Computed values

PBE gives the (11-20) face of rhombohedral Si2CGe (space group R3m) (6.9 Å slab) a surface energy per unit area of 0.54 J m⁻².
MACE-MPA-0 (machine-learned potential) gives the (0001) face of trigonal CaMg2Bi2 (space group P-3m1) (15.2 Å slab) a surface energy per unit area of 0.45 J m⁻².